First-principles data

| Compound | Space group | System | Theory | Remark | Result |
|---|---|---|---|---|---|
| Cd2Mg2S3Se | Pmm2 | at 3 GPa | optPBE-vdW | - | volume per atom 24.3 Å3/atom |
| InAl6Sb7 | R3m | - | GGA-PBEsol | doubtful | conduction-band effective mass 0.27 m_e |